C (space group No. 227), monovacancy (V_C), lowest-energy configuration for each charge state by HSE06 (remark: the spin is unsure) => transition level above the valence band top at a hydrostatic volume change of -1.5% (+1/0) 0.760 eV, transition level above the valence band top at a hydrostatic volume change of +1.5% (+1/0) 0.749 eV, transition level above the valence band top at -2% biaxial strain in the (001) plane in the most favourable orientation (+1/0) 0.602 eV, transition level above the valence band top at +2% biaxial strain in the (001) plane in the most favourable orientation (+1/0) 0.433 eV, transition level above the valence band top at -1% strain under uniaxial stress along [110] in the most favourable orientation (+1/0) 0.705 eV, transition level above the valence band top at +1% strain under uniaxial stress along [110] in the most favourable orientation (+1/0) 0.711 eV
single Na atom on freestanding 1H-TaS2 monolayer with an S divacancy formed by removing the top and bottom S atoms of one column by r2SCAN+rVV10 on rev-vdW-DF2 geometries (remark: not checked against measurements; noisy, as this method makes the sheet falsely magnetic) => barrier to pass through the sheet from where it lands 3.37 eV
otherwise H-covered Si(001) with a (2×1) reconstruction, reaction Cl* + H* → HCl(g) (recombinative desorption) at the two atoms of one dimer (Si-Cl and C-H), A = 2.36 nm² per surface cell by HSE06-D3(BJ)//r2SCAN+rVV10 (remark: not checked against measurements) => reaction energy (to the separated products) 3.29 eV, reaction energy (to the adsorbed products, before desorption) 2.84 eV, desorption energy of the gaseous product 0.44 eV
Ti2N (space group P42/mnm), Cu on Ti's site, rich limits set by the pure elements or spontaneous vacancies, ignoring other compounds by r2SCAN (remark: not checked against measurements) => solution energy (Ti-rich, Cu from bulk Cu) 3.29 eV, solution energy (N-rich, Cu from bulk Cu) 1.09 eV
gaseous IrClBr⁻, triplet, anion of: bromochloroiridium by ωB97X-D3(BJ) => zero-point energy 0.045 eV
wurtzite GaN containing 4.17 at.% erbium relative to total cations, no applied stress, one SQS realization with cell contents Ga46Er2N48 by r2SCAN (remark: not checked against measurements) => longitudinal sound speed along c at open circuit 7.71 km/s
zinc interstitial in amorphous Si3N4, defect charge 0, energetically preferred site of each cell, arithmetic mean over cells by r2SCAN (remark: a learned potential made the glass; the guest binds to a flaw of the glass in some cells) => Bader charge of Zn 0.90 e, net spin moment 0 μB
gaseous N,N'-dimethylacetamidine (HMe-amd), N atom (bonded to H and 2 C), in the isolated-molecule limit by r2SCAN+rVV10 => bond length N-H 1.00 Å, shortest bond length N-C 1.37 Å, longest bond length N-C 1.45 Å
gaseous SiHMe2Cl, name: chlorodimethylsilane by ωB97X-D3(BJ) => Cl-Si-H angle 106 degrees
a-In–Ga–Zn–O with cation ratio In:Ga:Zn = 10:1:1, In atom (bonded to 6 O; 3.63 Å from the defect) at an O vacancy (charge 0; the missing O was bonded to 3 In; nearest metals In at 1.8 Å, In at 2.3 Å, In at 2.3 Å, In at 3.1 Å and In at 3.6 Å) by LAK on r2SCAN geometries (remark: such values missed their lab check, which had only other elements; a learned potential made the glass; it may ionize in a larger cell) => quadrupole coupling C_Q of ¹¹⁵In -226 MHz
t-ZrO2 (space group P42/nmc) co-doped with 6.25% Al and 3.12% Ce on cation sites plus 1.56% compensating V_O per O site, no applied stress, one SQS realization with cell contents Zr29Al2CeO63 by PBEsol (remark: the same calculation in r2SCAN+rVV10 missed its lab check) => energy relative to the polar Pca21 phase -25.6 meV per formula unit
aniline adsorbed on bare NiAl(110), coverage 1.08 per nm², intact by vdW-DF2 (remark: the same calculation in r2SCAN+rVV10 missed its lab check) => adsorption energy (negative if bound) -0.72 eV
reaction Al(CH3CH(CH2)CH3)2(Me-amd)* → Al(CH3CH(CH2)CH3)(Me-amd)* + CH3CH(CH2)CH3* on Al-terminated RuAl(100), Me-amd: N,N'-dimethylacetamidinate by harmonic transition-state theory on rev-vdW-DF2 (remark: this method missed its lab check on barriers) => log10 of the forward rate constant in s⁻¹ (200 °C) 7.7, log10 of the forward rate constant in s⁻¹ (300 °C) 8.8, log10 of the forward rate constant in s⁻¹ (400 °C) 9.5, log10 of the backward rate constant in s⁻¹ (300 °C, per site at unit coverages) 5.9, log10 of the reaction probability per collision from the gas (300 °C) 0.0
amorphous SiO2 with 4.1 OH per nm², Ge2H6 adsorbed, 1.45 nm² cell by r2SCAN+rVV10 (remark: not checked against measurements; one patch of a glass that a learned potential made; the slab has a lower form) => molecular adsorption energy (negative if bound) -0.53 eV
monoclinic HfO2, hafnium-site sodium (Na_Hf), M_tot = 0 μ_B at q = -1, M_tot = 1 μ_B at q = -2 by HSE06 (remark: one charge is never the lowest (negative U); one vibration describes it poorly; from an extrapolated curve; such values missed their lab check) => Huang Rhys factor (charge -1, from the geometry of charge -2) 49
diamond-cubic Ge (space group Fd-3m), C on Ge's site next to Si on Ge's site, at the measured lattice, charge 0, atom: C with 1 Si at 1.98 Å and 3 Ge at 2.12 Å, part of the defect by r2SCAN ΔSCF (remark: such values missed their lab check; one k-point can split like atoms by about 0.3 eV) => core-level C 1s binding-energy shift (relative to C on Ge's site at charge 0) -0.01 eV, initial-state part of the C 1s shift (relative to C on Ge's site at charge 0) -0.08 eV, final-state (screening) part of the C 1s shift (relative to C on Ge's site at charge 0) 0.07 eV
one Au atom on free-standing monolayer 1H-MoS2 with a vacancy of one Mo and all its six S neighbours by RPBE on r2SCAN+rVV10 geometries (remark: the same calculation in r2SCAN+rVV10 missed its lab check; the empty opening is metastable) => binding energy (at its deepest site, against the free atom, positive if bound) 4.85 eV, energy relative to an adatom on the pristine sheet (at its deepest site) -4.52 eV
amorphous HfOF2, reaction Hf(CH3)* + F* + Al(CH3)3(g) → Hf(CH3)2* + AlF(CH3)2(g) at a top Hf atom (originally bonded to 6 F), 1.39 nm² cell by ωB97M-V//r2SCAN+rVV10 (remark: not checked against measurements; one site of one small amorphous model) => reaction energy of the ligand's uptake 0.40 eV
ZnO, zinc-site tin (Sn_Zn), charge +1, spin 1/2, about C3v symmetry, nucleus: O with 4 Zn at 1.95 to 1.97 Å, 4.99 Å from the atom with the most spin, mean of 3 alike by r2SCAN on HSE06 geometries (remark: probably depends on the cell's size; in a test radical the isotropic part was over 25% off the all-electron value) => isotropic ¹⁷O hyperfine coupling a -13.4 MHz, axial ¹⁷O hyperfine coupling b (A∥ = a + 2b) -0.52 MHz
F/NH-terminated β-Si3N4(0001) surface (6.0 F and 6.0 NH per nm²) after replacement of 1.3 N atoms per nm² with 3 F each, surface area of 1.50 nm² per cell by rev-vdW-DF2//r2SCAN+rVV10 (remark: a rebuilt layer, which a real surface needn't reach) => shift of the vacuum level from the unmodified surface (against the potential deep in the slab) 0.40 eV
single Cu atom adsorbed on a pseudomorphic Pd bilayer on Ru(0001) by PBEsol (remark: not checked against measurements; the added element's arrangement is assumed) => hopping diffusion barrier in the easiest direction 0.112 eV
MeOH adsorbed on chlorinated rutile TiO2(110), with 2.6 terminal Cl and 2.6 bridging Cl per nm², 0.87 intact molecules per nm² by rev-vdW-DF2//r2SCAN+rVV10 (remark: not checked against measurements; depends on the slab's thickness) => adsorption energy (negative if bound) -1.31 eV
an O vacancy holding one H in amorphous In-Zn oxide (In:Zn = 1:5) by HSE06 (relaxed in HSE06) (remark: a learned potential made the glass; not checked against measurements; the RPA puts such levels lower in energy; leaves out sites that trap nothing; some of its traps are shallow in r2SCAN, and may ionise in a larger cell) => standard deviation over sites of the transition level (+1/-1) 0.34 eV, standard deviation over sites of the transition level (+1/-1, after any downhill hop at each charge) 0.34 eV
a Si dangling bond (backed by two Ge and one O) near the interface of HfO2/SiO2 on Si0.75Ge0.25(001) strained to Si, 0.4 Å into the Si0.75Ge0.25 from interface 4, the lower (001) face of Si0.75Ge0.25 against SiO2, total charge -1, reaction: Si-H + H in a bond of the channel → bare Si + H2 by r2SCAN (remark: one path at one site in one model; the bonds that change differ from those named; an end point may not be fully relaxed; the products have a lower arrangement; the same calculation in HSE06 missed its lab check) => reverse barrier 0.55 eV, reaction energy (final less initial state) 0.88 eV